Simulation summary

1. ZnCsP [#187]: MACE-MPA-0+D3(BJ) (machine-learned potential) elastic constant C44 17.96 GPa, Poisson's ratio (Hill average) 0.222, longitudinal speed of sound in a polycrystal 3.764 km/s, transverse speed of sound in a polycrystal 2.251 km/s, elastic Debye temperature 243.6 K
2. HgCd2MgSe4 [#121], +2.4% biaxial strain parallel to (001): DFT-r2SCAN volume 28.7 Å³ per atom